DFT results

Q: What does HSE06 give for a neutral In-on-Y antisite in Y6In2CO in Fm-3m (30-atom cell)?
A: The mean density of states in a window of roughly ±0.4 eV centred on E<sub>F</sub> is 0.357 states/eV per atom.